crystal  case  method  remark  result
elementary step Si2H6* → 2 SiH3* on a tetragonal MoSi2(112) slab with Si termination and 5.6 I/nm² preadsorbed  1.24 nm² cell  harmonic transition-state theory on RPBE//rev-vdW-DF2  the barrier may be far too high, as the path may not begin at the reactant's lowest pose; the surface itself rearranges; the layer rearranges into a higher form than its reference, and a lower one may exist; the search may have missed a lower arrangement of the layer  log10 of the probability of reaction per impinging gas molecule at 300 °C, provided the layer does not block it -32.3
the reaction Ir(CH2CHCH2)(CO)3* → Ir(CO)3* + CH2CHCH2* on Ir(211) precovered with 2.2 CH2CHCH2 per nm²  1.82 nm² cell  harmonic transition-state theory on optB88-vdW//rev-vdW-DF2  the same calculation in rev-vdW-DF2 missed its lab check on clean surfaces' barriers; only an estimate, as no saddle converged; may be too fast, as any rise to the separated fragments isn't counted  log10 of the probability of reaction per impinging gas molecule at 300 °C, provided the layer does not block it 0.0
CH3CH(CH3)OH* dissociation to CH3CH(CH3)O* + H* on O/Mo(110) with 10.7 O atoms/nm²  1.12 nm² cell  harmonic transition-state theory on rev-vdW-DF2  this method missed its lab check on clean surfaces' barriers; the layer has a lower arrangement that the search missed; any barrier to entering the layer is left out; may be too fast, as any rise to the separated fragments isn't counted  log10 of the probability of reaction per impinging gas molecule at 300 °C, provided the layer does not block it 0.0
scission of surface-bound RuCl2(CO)3 into surface-bound RuCl2(CO)2 and CO on Ru(0001) predosed with Cl to 3.9 atoms/nm²  1.02 nm² cell  harmonic transition-state theory on r²SCAN+rVV10//rev-vdW-DF2  the same calculation in rev-vdW-DF2 missed its lab check on clean surfaces' barriers; the saddle has no imaginary mode on a rigid slab; the layer rearranges into a higher form than its reference, and a lower one may exist; any barrier to entering the layer is left out; may be too fast, as any rise to the separated fragments isn't counted  log10 of the probability of reaction per impinging gas molecule at 300 °C, provided the layer does not block it 0.0
reaction Al(N(CH3)2)3* → Al(N(CH3)2)2* + N(CH3)2* on Al/Sc-terminated Al3Sc(111) precovered with 2.5 (Cp) per nm²  2.03 nm² cell  harmonic transition-state theory on RPBE//rev-vdW-DF2  the surface itself rearranges; may be too fast, as any rise to the separated fragments isn't counted  log10 of the probability of reaction per impinging gas molecule at 300 °C, provided the layer does not block it -26.7
the reaction ScCp3* → Sc(cyclo[CCHCHCHCH])Cp2* + H* on Sc/Si-terminated ScSi(010) (axes c < a < b)  -  harmonic transition-state theory on optB88-vdW//rev-vdW-DF2  the same calculation in rev-vdW-DF2 missed its lab check on barriers  log10 of the reactive uptake coefficient per gas-surface collision at T = 300 °C 0.0
the reaction Ti(CH3)Cl3* → Ti(CH2)Cl3* + H* on Si-terminated C54-TiSi2(111) precovered with 17.6 H per nm²  1.36 nm² cell  harmonic transition-state theory on RPBE//rev-vdW-DF2  the layer has a lower arrangement that the search missed; the surface itself rearranges; the layer rearranges into a higher form than its reference, and a lower one may exist; the search may have missed a lower arrangement of the layer; may include a further rebuilding of the surface; may be too fast, as any rise to the separated fragments isn't counted  log10 of the probability of reaction per impinging gas molecule at 300 °C, provided the layer does not block it -30.8
reaction Al(N(CH3)2)3* → Al(N(CH3)2)2* + N(CH3)2* on Al-terminated RuAl(100) precovered with 2.5 (Cp) per nm²  1.61 nm² cell  harmonic transition-state theory on optB88-vdW//rev-vdW-DF2  the same calculation in rev-vdW-DF2 missed its lab check on clean surfaces' barriers; any barrier to entering the layer is left out; may be too fast, as any rise to the separated fragments isn't counted  log10 of the probability of reaction per impinging gas molecule at 300 °C, provided the layer does not block it -4.1
elementary step WCl5* → WCl4* + Cl* on the Si termination of tetragonal WSi2(112) at 7.2 nm⁻² H precoverage  1.24 nm² cell  harmonic transition-state theory on RPBE//rev-vdW-DF2  the surface itself rearranges; the layer rearranges into a higher form than its reference, and a lower one may exist; may be too fast, as any rise to the separated fragments isn't counted  log10 of the probability of reaction per impinging gas molecule at 300 °C, provided the layer does not block it -11.9
the reaction Al(CH3)2Cl* → Al(CH3)Cl* + CH3* on Al/Rh-terminated RhAl(110) precovered with 5.9 Cl per nm²  1.01 nm² cell  harmonic transition-state theory on rev-vdW-DF2  this method missed its lab check on clean surfaces' barriers; the barrier may be too high, as the path starts above the reactants' lowest state; the layer rearranges into a higher form than its reference, and a lower one may exist; may be too fast, as any rise to the separated fragments isn't counted  log10 of the probability of reaction per impinging gas molecule at 300 °C, provided the layer does not block it -0.9
I2* dissociation to 2 I* on NiSi(111) (Ni/Si termination, 13.0 O/nm² precoverage)  1.16 nm² cell  harmonic transition-state theory on optB88-vdW//rev-vdW-DF2  the same calculation in rev-vdW-DF2 missed its lab check on clean surfaces' barriers; the layer has a lower arrangement that the search missed; the surface itself rearranges; counts from the reactant's rearranged layer; the top may be too high, as its layer is in a higher form than the reactant's; may include a further rebuilding of the surface; any barrier to entering the layer is left out; only an estimate, as no saddle converged  log10 of the probability of reaction per impinging gas molecule at 300 °C, provided the layer does not block it -0.2
the reaction SiH3CH3* → CH3* + SiH3* on Si-terminated CoSi2(111) precovered with 4.0 (Cp) per nm²  1.49 nm² cell  harmonic transition-state theory on RPBE//rev-vdW-DF2  the layer has a lower arrangement that the search missed; the barrier may be too high, as the path starts above the reactants' lowest state; a structure isn't fully relaxed; the barrier may be too low, as DFT didn't follow the whole path  log10 of the probability of reaction per impinging gas molecule at 300 °C, provided the layer does not block it -30.3
reaction IrCl(CO)3* → IrCl(CO)2* + CO* on Si-terminated IrSi(011) (axes b < a < c) precovered with 7.6 CH3 per nm²  1.57 nm² cell  harmonic transition-state theory on optB88-vdW//rev-vdW-DF2  the same calculation in rev-vdW-DF2 missed its lab check on clean surfaces' barriers; the layer rearranges into a higher form than its reference, and a lower one may exist; any barrier to entering the layer is left out; may be too fast, as any rise to the separated fragments isn't counted  log10 of the probability of reaction per impinging gas molecule at 300 °C, provided the layer does not block it -11.0
the reaction SiH3Cl* → SiH2Cl* + H* on Si-terminated PtSi(011) (axes b < a < c) precovered with 4.4 PF3 per nm²  1.58 nm² cell  harmonic transition-state theory on RPBE//rev-vdW-DF2  the layer has a lower arrangement that the search missed; counts from the reactant's rearranged layer; the search may have missed a lower arrangement of the layer; any barrier to entering the layer is left out  log10 of the probability of reaction per impinging gas molecule at 300 °C, provided the layer does not block it -8.7
the reaction Cu(Me-amd)* → Cu* + Me-amd* on Al-terminated θ-CuAl2(001) precovered with 16.4 H per nm²  1.46 nm² cell, Me-amd: N,N'-dimethylacetamidinate  harmonic transition-state theory on optB88-vdW//rev-vdW-DF2  the same calculation in rev-vdW-DF2 missed its lab check on clean surfaces' barriers; the saddle has no imaginary mode on a rigid slab; the surface itself rearranges; the layer rearranges into a higher form than its reference, and a lower one may exist; the search may have missed a lower arrangement of the layer; may include a further rebuilding of the surface; may be too fast, as any rise to the separated fragments isn't counted  log10 of the probability of reaction per impinging gas molecule at 300 °C, provided the layer does not block it 0.0
reaction RhF6* → RhF5* + F* on Si-terminated MnP-type RhSi(011) (axes b < a < c) precovered with 7.6 CH3 per nm²  1.58 nm² cell  harmonic transition-state theory on r²SCAN+rVV10//rev-vdW-DF2  the same calculation in rev-vdW-DF2 missed its lab check on clean surfaces' barriers; the layer rearranges into a higher form than its reference, and a lower one may exist; the search may have missed a lower arrangement of the layer; any barrier to entering the layer is left out; may be too fast, as any rise to the separated fragments isn't counted  log10 of the probability of reaction per impinging gas molecule at 300 °C, provided the layer does not block it 0.0
the reaction Rh(EtCp)(cod)* → Rh(cyclo[C(CHCH3)CHCHCHCH])(cod)* + H* on Rh(211)  cod: 1,5-cyclooctadiene  harmonic transition-state theory on optB88-vdW//rev-vdW-DF2  the same calculation in rev-vdW-DF2 missed its lab check on barriers  log10 of the reactive uptake coefficient per gas-surface collision at T = 300 °C 0.0
surface Co(CH2CHCH2)(CO)3 splitting into Co(CH2CHCH2)(CO)2 and CO, all adsorbed, on Co/Si-terminated CoSi(100) precovered with 15.4 H per nm²  1.56 nm² cell  harmonic transition-state theory on optB88-vdW//rev-vdW-DF2  the same calculation in rev-vdW-DF2 missed its lab check on clean surfaces' barriers; may be too fast, as any rise to the separated fragments isn't counted  log10 of the probability of reaction per impinging gas molecule at 300 °C, provided the layer does not block it -2.1
AlI3* → AlI2* + I* step on Al3Ti(110) with Al termination and 6.4 I per nm² preadsorbed  1.4 nm² cell  harmonic transition-state theory on rev-vdW-DF2  this method missed its lab check on clean surfaces' barriers; the layer has a lower arrangement that the search missed; the surface itself rearranges; the layer rearranges into a higher form than its reference, and a lower one may exist; only an estimate, as no saddle converged; may be too fast, as any rise to the separated fragments isn't counted  log10 of the probability of reaction per impinging gas molecule at 300 °C, provided the layer does not block it -17.4